First-principles data

[LDA] B4N3As (space group Pmm2), with the lattice vectors of B4N3P: density of states N(E) averaged over approximately E_F ± 0.2 eV = 0.058 states/eV per atom